Simulation summary

When F⁻-mediated splitting of Ge(GeH$_{3}$)(SiH$_{3}$)(OH)-SiH$_{3}$ (SiGe model cluster) at its Ge–Si bond under aqueous conditions (extra explicit H2O: 3, etchant: 1 mol/L, pathway: direct, no adduct) is calculated with ωB97M-V/SMD//B3LYP-D4 (remark: this method missed its lab check; the change with temperature is unreliable; rough, as its top isn't a saddle; ωB97M-V's barriers for Ge and SiGe are far above those from measured etch rates), the Gibbs free energy barrier at 80 °C (largest rise from the reactants or any preceding minimum) is 151.1 kJ/mol and the log10 of the Eyring rate constant per bond (s⁻¹) at 80 °C and 1 M etchant is -9.5. When the aqueous cleavage of the Si-Si bond of Si(SiH3)F2-SiH3 (a cluster model of silicon) by HF with H3O⁺ (3 further explicit waters, etchant at 1 mol/L, its parts already together, associative path) is calculated with ωB97M-V/SMD//B3LYP-D4 (remark: this method missed its lab check; the change with temperature is unreliable), the Gibbs free energy barrier at 80 °C (largest rise from the reactants or any preceding minimum) is 117.1 kJ/mol and the log10 of the per-bond transition state theory rate in s⁻¹ at 80 °C with 1 M preformed etchant complex is -4.5. When the aqueous cleavage of the Si-O bond of Si(OH)2-O in the ring Si(OH)2O(Si(OH)2O)3 (a cluster model of SiO2) by F⁻ (3 added explicit waters, c(etchant) = 1 mol/L, along the associative path) is calculated with ωB97M-V/SMD//B3LYP-D4 (remark: this method missed its lab check; the change with temperature is unreliable), the Gibbs free energy barrier at 80 °C (largest rise from the reactants or any preceding minimum) is 48.1 kJ/mol and the log10 of the Eyring rate constant per bond (s⁻¹) at 80 °C and 1 M etchant is 5.7. We ran ωB97M-V/SMD//B3LYP-D4 on HF$_{2}$⁻ attack on an In(OH)$_{2}$(H$_{2}$O)-OIn(OH)$_{2}$(H$_{2}$O) cluster representing In$_{2}$O$_{3}$ with In–O bond rupture in aqueous medium (plus 3 explicit H2O, etchant conc. 1 M, route beginning with attachment of the incoming group to the metal) (remark: this method missed its lab check; the change with temperature is unreliable; the metal has fewer neighbors than in many solids, so may react far more easily than its film; the metal may hold too few waters; ωB97M-V's barriers on metals are below measured ones; forms with a further bridge, which can be much lower, were left out) and found that its Gibbs free energy barrier at 80 °C (largest rise from the reactants or any preceding minimum) is 35.2 kJ/mol and its log10 of the Eyring rate constant per bond (s⁻¹) at 80 °C and 1 M etchant is 7.7. When the aqueous cleavage of the Si-B bond of Si(OH)3-BH3⁻ (a cluster model of boron-doped silicon) by HF (extra explicit H2O: 3, etchant: 1 mol/L, pathway: direct, no adduct) is calculated with ωB97M-V/SMD//B3LYP-D4 (remark: this method missed its lab check; the change with temperature is unreliable), the Gibbs free energy barrier at 80 °C (largest rise from the reactants or any preceding minimum) is 88.2 kJ/mol and the log10 of the Eyring rate constant per bond (s⁻¹) at 80 °C and 1 M etchant is -0.2. We ran ωB97M-V/SMD//B3LYP-D4 on Si-N bond breaking by aqueous NH$_{4}$⁺/HF$_{2}$⁻ etchant in the Si nitride model cluster Si(NH$_{2}$)$_{2}$(OH)-NHSiH$_{3}$ (with 3 extra water molecules treated explicitly, 1 mol L⁻¹ preassembled etchant, via an associative pathway) (remark: this method missed its lab check; the change with temperature is unreliable; probably overstates the barrier, as another protonated group would leave first; ωB97M-V's Si-N barriers are far below those from measured etch rates) and found that its Gibbs free energy barrier at 80 °C (largest rise from the reactants or any preceding minimum) is 40.8 kJ/mol and its log10 of the per-bond transition state theory rate in s⁻¹ at 80 °C with 1 M preformed etchant complex is 6.8. We ran ωB97M-V/SMD//B3LYP-D4 on the reaction in water in which HO$_{2}$⁻ oxidizes the Ge-H bond of GeH(SiH$_{3}$)F-H (a molecular model of SiGe) (1 M etchant, +3 explicit H2O, multi-step oxidation) (remark: this method missed its lab check; the change with temperature is unreliable; probably too high, as this functional overestimates saddles with a long O-O bond; ωB97M-V's barriers for Ge and SiGe are far above those from measured etch rates) and found that its Gibbs free energy barrier at 80 °C (largest rise from the reactants or any preceding minimum) is 123.5 kJ/mol and its log10 of the Eyring rate constant per bond (s⁻¹) at 80 °C and 1 M etchant is -5.4. When acidic Si–N hydrolysis (cluster: Si(CH$_{3}$)$_{3}$-NHSiH$_{3}$, model for: SiCN, etchant: aq. H$_{3}$O⁺) (3 added explicit waters, c(etchant) = 1 mol/L, along the associative path) is calculated with ωB97M-V/SMD//B3LYP-D4 (remark: this method missed its lab check; the change with temperature is unreliable; ωB97M-V's Si-N barriers are far below those from measured etch rates), the Gibbs free energy barrier at 80 °C (largest rise from the reactants or any preceding minimum) is 42.4 kJ/mol, the log10 of the Eyring rate constant per bond (s⁻¹) at 80 °C and 1 M etchant is 6.6, the Gibbs free energy barrier at 160 °C (largest rise from the reactants or any preceding minimum) is 56.7 kJ/mol and the log10 of the Eyring rate constant per bond (s⁻¹) at 160 °C and 1 M etchant is 6.1. We ran ωB97M-V/SMD//B3LYP-D4 on the aqueous cleavage of the Ge-O bond of Ge(OH)3-OGe(OH)3 (a cluster model of GeO2) by two HF (3 further explicit waters, etchant at 1 mol/L, its parts already together, associative path) (remark: this method missed its lab check; the change with temperature is unreliable) and found that its Gibbs free energy barrier at 80 °C (largest rise from the reactants or any preceding minimum) is 48.4 kJ/mol and its log10 of the per-bond transition state theory rate in s⁻¹ at 80 °C with 1 M preformed etchant complex is 5.7. When the Si–H bond-breaking reaction of SiH(SiH$_{3}$)$_{2}$–H, a cluster model for Si, with F⁻(aq) (2 added explicit waters, c(etchant) = 1 mol/L, along the associative path) is calculated with ωB97M-V/SMD//B3LYP-D4 (remark: this method missed its lab check; the change with temperature is unreliable), the Gibbs free energy barrier at 80 °C (largest rise from the reactants or any preceding minimum) is 118.5 kJ/mol and the log10 of the Eyring rate constant per bond (s⁻¹) at 80 °C and 1 M etchant is -4.7. We ran ωB97M-V/SMD//B3LYP-D4 on the aqueous cleavage of the Sn-O bond of Sn(OH)3-OZn(OH)(H2O)2 (a cluster model of an oxide of In, Ga, Zn or Sn, such as IGZO or ITO) by HF (3 further explicit waters, etchant at 1 mol/L, a path on which the metal first binds the new group) (remark: this method missed its lab check; the change with temperature is unreliable; the metal has fewer neighbors than in many solids, so may react far more easily than its film; the metal may hold too few waters; ωB97M-V's barriers on metals are below measured ones; forms with a further bridge, which can be much lower, were left out) and found that its Gibbs free energy barrier at 80 °C (largest rise from the reactants or any preceding minimum) is 63.0 kJ/mol and its log10 of the Eyring rate constant per bond (s⁻¹) at 80 °C and 1 M etchant is 3.6. When F⁻-mediated splitting of Si(NH$_{2}$)$_{3}$-NHSi(CH$_{3}$)$_{3}$ (SiCN model cluster) at its Si–N bond under aqueous conditions (3 added explicit waters, c(etchant) = 1 mol/L, along the associative path) is calculated with ωB97M-V/SMD//B3LYP-D4 (remark: this method missed its lab check; the change with temperature is unreliable; ωB97M-V's Si-N barriers are far below those from measured etch rates), the Gibbs free energy barrier at 80 °C (largest rise from the reactants or any preceding minimum) is 94.0 kJ/mol and the log10 of the Eyring rate constant per bond (s⁻¹) at 80 °C and 1 M etchant is -1.0. When F⁻-assisted hydrolysis of the Si–N bond in the silicon nitride cluster model Si(NH$_{2}$)$_{3}$-N(SiH$_{3}$)$_{2}$ in aqueous solution (3 added explicit waters, c(etchant) = 1 mol/L, along the associative path) is calculated with ωB97M-V/SMD//B3LYP-D4 (remark: this method missed its lab check; the change with temperature is unreliable; ωB97M-V's Si-N barriers are far below those from measured etch rates), the Gibbs free energy barrier at 80 °C (largest rise from the reactants or any preceding minimum) is 105.5 kJ/mol and the log10 of the Eyring rate constant per bond (s⁻¹) at 80 °C and 1 M etchant is -2.7. We ran ωB97M-V/SMD//B3LYP-D4 on the aqueous-phase H$_{2}$O$_{2}$ oxidation of the Si(OH)$_{3}$-SiH$_{3}$ cluster model of Si at its Si-Si bond (1 M etchant, +6 explicit H2O, multi-step oxidation) (remark: this method missed its lab check; the change with temperature is unreliable) and found that its Gibbs free energy barrier at 80 °C (largest rise from the reactants or any preceding minimum) is 106.3 kJ/mol and its log10 of the Eyring rate constant per bond (s⁻¹) at 80 °C and 1 M etchant is -2.9. We ran ωB97M-V/SMD//B3LYP-D4 on Si–O bond cleavage in Si(OH)$_{3}$-OHf(OH)$_{3}$ (hafnium silicate cluster model) by HF in aqueous solution (3 added explicit waters, c(etchant) = 1 mol/L, along the associative path) (remark: this method missed its lab check; the change with temperature is unreliable; the metal has fewer neighbors than in many solids, so may react far more easily than its film; the metal may hold too few waters; forms with a further bridge, which can be much lower, were left out) and found that its Gibbs free energy barrier at 80 °C (largest rise from the reactants or any preceding minimum) is 66.0 kJ/mol and its log10 of the Eyring rate constant per bond (s⁻¹) at 80 °C and 1 M etchant is 3.1. When the aqueous oxidation of the Si-Ge bond of SiH2(GeH3)-GeH3 (a cluster model of SiGe) by peracetic acid with HF (3 extra explicit H2O, preassociated etchant at 1 mol/L, concerted oxidation) is calculated with ωB97M-V/SMD//B3LYP-D4 (remark: this method missed its lab check; the change with temperature is unreliable; ωB97M-V's barriers for Ge and SiGe are far above those from measured etch rates), the Gibbs free energy barrier at 80 °C (largest rise from the reactants or any preceding minimum) is 128.8 kJ/mol and the log10 of the per-bond transition state theory rate in s⁻¹ at 80 °C with 1 M preformed etchant complex is -6.2.